Simulation summary

We ran r2SCAN+rVV10 with HSE06 band edges on Cmcm BaPdS2(010) on P-4m2 AlInP2(100) [zincblende (110)] and found that its valence offset (film less substrate) is -0.525 eV and its conduction offset (film less substrate) is -1.51 eV.
When a NiAl(110) coating on ZrO2(210) (polar orthorhombic hafnia structure) is calculated with r2SCAN+rVV10, the spacing is 1.82 Å.
When two-layer VF4 is calculated with r2SCAN+rVV10, the work of separation is 0.246 J/m², the shear stiffness is 38.2 GPa/nm and the gap between the layers' outermost nuclei is 1.41 Å.
We ran r2SCAN meta-GGA on the potassium bismuth fluoride KBiF4 (P4/mmm, #123) and found that its bulk modulus is 63 GPa.
We ran r2SCAN meta-GGA on CNORb (Ima2, #46) and found that its calculated least direct gap is 5.30 eV.
We ran r2SCAN+rVV10 on cubic Al(100) on tetragonal PdSe(001) and found that its shortest distance across is 2.42 Å and its interface dipole is -0.861 eV.
We ran a dielectric-dependent hybrid + SOC on the Ag0.5K0.5NbO3/KNbO3 interface, (001) orientation, at the in-plane lattice constant of SrTiO3 (remark: this method failed a lab check: barrier for electrons) and found that its electron barrier from the first layer into the second is -0.120 eV.
We ran r2SCAN+rVV10 on monoclinic Ca3WO6(10-1) on rhombohedral LaCuO2(01-12) and found that its work of separation is 1.31 J/m², its shortest distance across is 2.27 Å and its interface dipole is -0.0247 eV.
When amorphous HfO2 covered by CaNb is calculated with r2SCAN meta-GGA (remark: a learned potential made the glass; this method failed a lab check: effective work function on HfO₂), the effective work function is 3.24 eV.
When hexagonal WN(0001) on monoclinic GdTaO4(001) is calculated with r2SCAN+rVV10, the shortest distance across is 1.96 Å and the interface dipole is 0.611 eV.
We ran r2SCAN+rVV10 on R3c LiTaO3(11-20) on Ia-3 Gd2O3(110) and found that its work of separation is 2.19 J/m², its shortest distance across is 1.93 Å and its interface dipole is 1.59 eV.
When a Pt(001) coating on ZrSiO4(100) (zircon structure) is calculated with r2SCAN+rVV10 with HSE06 band edges, the electron barrier is 2.87 eV.